Computed values

formula; functional; remark; ΔE_seg (reference: same defect in bulk NiSi, negative = segregation favored) [eV]
diffusion of the pair of substitutional Sn and a vacancy on Si sites along the (110) twin boundary in MnP-type NiSi; r2SCAN; not checked against measurements; -1.08